At the B1WC level, Ni_Si (site 2 of 2) in 4H-SiC (substituted fraction x = 1/16) (remark: doubtful) shows a total spin moment ms of the cell of 0.500 Bohr magnetons and a largest on-site spin moment of 0.427 Bohr magnetons.
At the r²SCAN+rVV10 level, Cl substituting for Se in YAgOSe in R-3m (1 in 8) (remark: doubtful: the moment doesn't fit the electron count, so bands are partly filled on this k-mesh) shows a total spin moment ms of the cell of 0.706 Bohr magnetons and a largest on-site spin moment of 0.054 Bohr magnetons.
According to r2SCAN meta-GGA, Co_Nb in monoclinic NbTe4 in C2/c, no. 15 (substituted fraction x = 1/6) (remark: doubtful: the moment doesn't fit the electron count, so bands are partly filled on this k-mesh) has a total spin moment ms of the cell of 3.218 Bohr magnetons and a largest on-site spin moment of 2.059 Bohr magnetons.
At the r²SCAN+rVV10 level, Sb substituting for Cd (next to 3 S and 1 Te) in Cd2Zn4S3Te3 in P3m1 (1 in 8) shows a total spin moment ms of the cell of 1 Bohr magnetons and a largest on-site spin moment of 0.330 Bohr magnetons.
According to BLYP, Au_Cu in α-CuI2O6 (substituted fraction x = 1/4) has a total spin moment ms of the cell of 2 Bohr magnetons and a largest on-site spin moment of 0.563 Bohr magnetons.
According to r²SCAN+D3(BJ), La substituting for Zr in ZrS3 in P21/m (1 in 8) has a total spin moment ms of the cell of 1 Bohr magnetons and a largest on-site spin moment of 0.071 Bohr magnetons.
According to DFT-LDA, In_Sn in monoclinic ZnAl2SnN4 in Pm, no. 6 (substituted fraction x = 1/4) (remark: doubtful) has a total spin moment ms of the cell of 0.406 Bohr magnetons and a largest on-site spin moment of 0.136 Bohr magnetons.
According to DFT (PBEsol), Vac_Lu× in monoclinic LuH2O2Cl in P21/m, no. 11 (24-atom supercell) has a total spin moment ms of the cell of 3 Bohr magnetons and a largest on-site spin moment of 1.016 Bohr magnetons.
At the DFT (PBEsol) level, orthorhombic MoGe5N8 in Pmna, no. 53 (far configuration) (remark: doubtful: the moment doesn't fit the electron count, so bands are partly filled on this k-mesh) shows a total spin moment ms of the cell of 2.37 Bohr magnetons and a largest on-site spin moment of 0.670 Bohr magnetons.
At the HSE06 hybrid DFT level, a neutral F interstitial in Sr2AgAuO4 in C2/m (24-atom cell) (remark: doubtful) shows a total spin moment ms of the cell of 1 Bohr magnetons.
At the rev-vdW-DF2 level, Se_Br in orthorhombic BeBr2 in Ibam, no. 72 (5% Se-doped) shows a total spin moment ms of the cell of 1 Bohr magnetons and a largest on-site spin moment of 0.475 Bohr magnetons.
According to DFT (PBEsol), Zr_Nb in cubic Sr2AlNbO6 in Fm-3m, no. 225 (substituted fraction x = 1/4) (remark: doubtful) has a total spin moment ms of the cell of 0.299 Bohr magnetons and a largest on-site spin moment of 0.026 Bohr magnetons.
According to r²SCAN+rVV10, Al_Ni in hcp Ni in P63/mmc, no. 194 (substituted fraction x = 1/36) (remark: doubtful) has a total spin moment ms of the cell of 22.32 Bohr magnetons.
At the DFT-LDA level, As_Se (3-fold site) in gamma-Sr2GeSe4 (substituted fraction x = 1/16) shows a total spin moment ms of the cell of 1 Bohr magnetons and a largest on-site spin moment of 0.276 Bohr magnetons.
At the DFT-LDA level, Ge substituting for Al in HAlSO5 in C2/c (1 in 4) shows a total spin moment ms of the cell of 0.952 Bohr magnetons and a largest on-site spin moment of 0.346 Bohr magnetons.
According to DFT-LDA, Au_Ga in chalcopyrite AgGaSe2 (substituted fraction x = 1/8) (remark: doubtful) has a total spin moment ms of the cell of 0.001 Bohr magnetons.